Computed values

MoWY₂B₈ in Pmc2₁ by r²SCAN → magnetic moment per atom 0.00 Bohr magnetons per atom
Nb₂₀Bi₄O₁₃ in P4/mmm by r²SCAN → magnetic moment per atom 0.00 Bohr magnetons per atom